Compound	Space group	System	Method	Calculated electronic band gap [eV]
ErPdBi	F-43m	-	HSE06	0.00
trigonal PdCo2NiGe2	P3m1	(11-20) facet, 8.0 Å thick	HISS	0.00
tetragonal CsIF	I4/mmm	(101) facet, 8.5 Å thick	HISS	3.36
Au4CuGa	-	slab model of the (010) surface, approximately 11 Å in thickness, {001}-oriented in the parent tetragonal frame, silver in place of the outermost gold	HSEsol	0.00